DFT results

Q: What does HSE give for ordered SnS<sub>1.5</sub>Se<sub>0.5</sub> [Pm, no. 6] (+3% biaxial strain in the (100) plane, other dimensions held)?
A: The calculated smallest direct gap is 1.711 eV.

Q: What does HSE06@PBE give for Si<sub>2</sub>GeO<sub>6</sub> [C222, no. 21] (+3% biaxial strain in the (001) plane)?
A: The calculated smallest direct gap is 6.372 eV.

As measured, unstrained NiF2 (P42/mnm) has a band gap of 9.0 eV.
Task: estimate the GGA-PBEsol result for rutile nickel difluoride (+1.6% uniaxial strain along [110]).
Answer: calculated smallest direct gap 1.069 eV

Experimentally, unstrained LiBr (NaCl structure, Fm-3m) has a band gap of 7.6 eV.
Task: estimate the GW (G0W0 from PBE) result for rock-salt lithium bromide (+3.6% shear strain between [001] and [110]).
Answer: calculated smallest direct gap 7.007 eV

Q: What does r²SCAN give for Ti<sub>3</sub>GeO<sub>8</sub> [P4/mmm, no. 123]?
A: The calculated smallest direct gap is 0.730 eV.

Q: What does HSE06@PBE give for ordered Ba<sub>2</sub>Mg<sub>0.5</sub>Zn<sub>0.5</sub>As<sub>2</sub> [I222, no. 23] (remark: doubtful: the step to a band edge, which was taken from another method's bands, may not hold here)?
A: The calculated smallest direct gap is 1.375 eV.

Task: estimate the GGA-PBEsol result for Sn<sub>2</sub>K<sub>2</sub>Se<sub>5</sub> [C2/c, no. 15] (at 3 GPa).
Answer: calculated smallest direct gap 0.972 eV

When GaN (F-43m) is measured, the band gap is 3.3 eV (zincblende, 0 K, direct).
Task: estimate the PBE0 result for zinc-blende gallium(III) nitride [F-43m, no. 216].
Answer: calculated smallest direct gap 3.632 eV